First-principles data

According to r²SCAN on HSE06 geometries, N on O's site next to Si on La's site in hexagonal La2O3 (P-3m1) (charge +1, spin 1/2, on the O site with 6 La at a mean 2.73 Å, about Cs symmetry, nucleus: O with 1 Si at 1.65 Å and 3 La at 2.67 to 2.82 Å, 3.15 Å from the atom with the most spin, mean of 2 alike) (remark: this charge is never the stable one) has a CQ(¹⁷O) of -2.94 MHz and an integrated spin magnetization in the atom's Voronoi volume of 0.018 electrons. At the ωB97X-D3(BJ) level, gaseous V(O)Et3 (name: triethyloxovanadium) shows a V Hirshfeld charge of 0.49 e, an O Hirshfeld charge of -0.32 e and a q_Hirshfeld per Et ligand of -0.06 e. According to PBEsol on r²SCAN geometries, vacancy-mediated calcium diffusion in hexagonal tantalum diboride (TaB2) (P6/mmm) (substitutional on the Ta site, paired with V_Ta) (remark: not checked against measurements; activation energies built on it missed their lab check) has a migration energy in the (001) plane of 6.72 eV, an upper bound on the 3D migration barrier of 9.51 eV and a highest transition-state energy among the impurity hops, referenced to the ground-state impurity–vacancy complex of 5.10 eV. At the r²SCAN ΔSCF on r²SCAN+rVV10 geometries level, a C atom (bonded to 3 H and O) of intact adsorbed MeOH on bare amorphous Al2O3 (coverage 0.90 per nm²) (remark: not checked against measurements; one small patch, and a learned potential made the glass; at best metastable, as a reacted form is lower) shows a BE(C 1s) − BE(1s of C bonded to 3 H and O in gaseous MeOH) of 1.10 eV, an initial-state part of the C 1s shift (relative to C bonded to 3 H and O in gaseous MeOH) of 2.22 eV and a final-state (screening) part of the C 1s shift (relative to C bonded to 3 H and O in gaseous MeOH) of -1.12 eV. According to HSE06 hybrid DFT, the Ge-Ge + N complex at a regular bond near the GeO2/Ge(001) interface (z = 1.1 Å into Ge, with z = 0 at interface 1) (remark: one site in one model; a metastable level; a nearby site is lower; a lower state of another sort isn't counted; this method missed its lab check) has an E(0/-1) − EV, with EV of Ge of 0.38 eV. At the PBEsol ΔSCF on r²SCAN+rVV10 geometries level, a Ti atom (in Cl3Ti; bonded to 3 Cl, and to Si of the surface) of the adsorbed product of the step Si-H* + TiCl4 → Si-TiCl3* + HCl on (100)-oriented Si0.5Ge0.5 in the 2×1 dimer reconstruction with one chemisorbed H at every dimer atom (θ = 0.82 nm⁻²) (remark: its lab check passed, but had no case like this; one random arrangement of the alloy; its calibration, in a metal, may not carry over; the product may have lower forms; less sure, as electrons probably drifted into a level that the hole pulls down; less sure for a transition metal in a compound) shows a Ti 2p3/2 binding energy (referenced to the vacuum level of the adsorbate-free surface, calibrated to one measured line) of 460.58 eV. At the r²SCAN+rVV10 level, one CO2 molecule in borosilicate glass (BSG) with 4 B atoms per 15 Si atoms (Si30B8O72 cell) (at one cell's bottleneck, in a ring of 9 Si, 1 B and 10 O atoms, centred 1.81 Å from the nearest atom of the undisturbed glass, closest contact C to O 2.49 Å) (remark: the glass is a bond-switching model) shows a jump distance of 4.8 angstrom, a maximum net displacement of a glass atom in the jump over the barrier of 0.6 angstrom, a migration energy Em for that individual jump from its shallower side, computed with coarser settings of 0.25 eV and a single-jump Ea from the more stable side (coarser settings) of 1.09 eV. According to LC-ωPBE-D3(BJ)/SMD//B3LYP-D4, aqueous-phase Zn–O bond scission by HCl in the Zn(OH)(H2O)2–OSn(OH)3 cluster model of In-, Ga-, Zn- or Sn-based oxides (IGZO, ITO, etc.) (pathway with the new ligand coordinating to the metal first, 3 additional explicit waters, preformed etchant complex at 1 mol/L) (remark: this method missed its lab check; the metal has fewer neighbors than in many solids, so may react far more easily than its film; the metal may hold too few waters; ωB97M-V's barriers on metals are below measured ones; forms with a further bridge, which can be much lower, were left out) has a largest free energy barrier at 25 °C measured from the reactants or any preceding minimum of 32.1 kJ mol⁻¹ and a log10 of the Eyring rate constant per bond (s⁻¹) at 25 °C and 1 M preassociated etchant of 7.2.